Sn2Ba(11-22) slab in P-3m1 / r2SCAN / work function 3.3 eV
Al2Zn2PN5 in Pc / r²SCAN+rVV10 / net magnetic moment 0.0 μB/atom
InCoCuO4 in P-1 / r²SCAN+U / density 6.30 g/cm³ / energy above competing phases 115 meV/atom
ThScMnO5 in Pbam / r²SCAN+U / density 6.81 g/cm³ / energy above competing phases 143 meV/atom
RhPd2 in I4/mmm / r2SCAN / volume 15 Å³/atom
BiSbS3(01-18) slab in R3m / r²SCAN+rVV10 / surface energy 0.3 J/m2
CoTiO3F in Cc / r²SCAN+U / net magnetic moment 0.0 μB/atom
Fe3Nb5 in C2/m / r2SCAN / computed band gap 0.0 eV
Ge2TaO6 in P-31m / r2SCAN / volume 10 Å³/atom
GeIr2O7 in C2/c / r2SCAN / formation energy -1.1 eV/atom
ZrSc2Y2P3 in P21/m / r2SCAN / formation energy -1.3 eV/atom
Ba3IrO5 in C2/c / r2SCAN / density 7.47 g/cm³ / energy above competing phases 3 meV/atom / cohesive energy 5.34 eV/atom
MgTe in P-3m1 / r²SCAN+rVV10 / bulk modulus 22 GPa
Nb2Ba2O5 in Cmcm / r2SCAN / density 6.60 g/cm³ / states at Fermi level 0.25 per eV per atom
SnMgPbCaTe4(001) slab in Pmmm / r²SCAN+rVV10 / surface energy 0.4 J/m2
NiCo3La2B4 in C222 / r2SCAN / formation energy -0.4 eV/atom